1. monoclinic Li2 S1 Sn1 Te3 Zn1 in Cm, #8: HSE calculated minimum direct band gap 1.232 eV
2. monoclinic NaLiCdO2 (sodium lithium cadmium oxide) in C2/m, #12: HSE calculated minimum direct band gap 2.446 eV